Crystal, Symmetry, System, Method, Result
Ti2WMoSi4, Pm, +1% biaxial strain in the (001) plane, DFT (PBE), maximum first-shell bond length around molybdenum 2.628 Å; out-of-plane strain normal to (001) -0.904 %
hexagonal Hg2ISb, P-6m2, at p = 0.5 GPa, DFT (PBEsol), volume 28.7 Å³ per atom
MnP-type GeNi, -, -, DFT-LDA, "near-Fermi-level density of states (DOS, window half-width ≈ 0.2 eV) 0.273 states/eV per atom"
Si9Ge3N16, P1, -, PET-OMat-S (machine-learned potential), formation enthalpy -0.90 eV/atom